At the HSE06 ΔSCF on r2SCAN+rVV10 geometries level, a surface O atom (bonded to 2 Hf, and to Zr of the adsorbate; 0.6 Å below the adsorbate-free surface's top heavy atom) beside the adsorbed product of the step O-H* + O-Zr(OH)3* → (O)2Zr(OH)2* + H2O (earlier: ZrCl4 binds at O-H and loses Cl as HCl, then H2O replaces the grafted group's Cl with OH, releasing HCl (three times)) on hydroxylated m-HfO₂(1̄11) slab with 2.3 singly coordinated and 2.3 bridge-bonded OH groups per nm² of surface (coverage 0.76 per nm²) (remark: its lab check passed, but had no case like this; the product may have lower forms) shows an O 1s binding energy (referenced to the vacuum level of the adsorbate-free surface, calibrated to one measured line) of 535.48 eV and an O 1s binding energy shift relative to the substrate peak of 0.29 eV.
According to PBEsol ΔSCF on r2SCAN+rVV10 geometries, a surface O atom (bonded to 2 Al, and to Al of the adsorbate; accepting an H bond from O; 0.1 Å above the adsorbate-free surface's top heavy atom) beside the adsorbed product of the step O-AlEt2* + H2O2 → O-AlEt(OEt)* + H2O (earlier: AlEt3 monomer binds at O-H and loses Et as C2H6) on hydroxylated α-Al₂O₃ (0001) facet with bridge-bonded OH at a surface concentration of 15.3/nm² (coverage 0.73 per nm²) (remark: its lab check passed, but had no case like this; the product may have lower forms) has an O 1s binding energy (referenced to the vacuum level of the adsorbate-free surface, calibrated to one measured line) of 534.14 eV and an O 1s binding energy shift relative to the substrate peak of -0.20 eV.
At the HSE06 ΔSCF on r2SCAN+rVV10 geometries level, a surface O atom (bonded to Si, and to Mo of the adsorbate; accepting an H bond from O; 1.0 Å below the adsorbate-free surface's top heavy atom) beside the adsorbed product of the step O-H* + (O)2MoCl3* → (O)3MoCl2* + HCl (earlier: MoCl5 binds at O-H and loses Cl as HCl, then the grafted group loses Cl as HCl to another O-H) on amorphous SiO₂ with 4.1 OH groups/nm² (coverage 0.69 per nm²) (remark: its lab check passed, but had no case like this; one small patch, and a learned potential made the glass; the surface is metastable, as it has a lower form; the product may have lower forms) shows an O 1s binding energy (referenced to the vacuum level of the adsorbate-free surface, calibrated to one measured line) of 536.78 eV and an O 1s binding energy shift relative to the substrate peak of -1.39 eV.